Crystal & Symmetry & Case & Theory & Cell volume per atom [A^3/atom] \\
\hline
TaHf & #221 & - & DFT-PBE & 20 \\
Zn$_{6}$S$_{5}$Se & #156 & -2% biaxial strain parallel to (0001) & SevenNet-l3i5 (machine-learned potential) & 20 \\
GaInCu$_{2}$Se$_{4}$ & #82 & - & CHGNet 0.3.0 (machine-learned potential) & 24 \\
CuMg4As3 & P-6m2 & - & MACE-MPA-0 (machine-learned potential) & 22 \\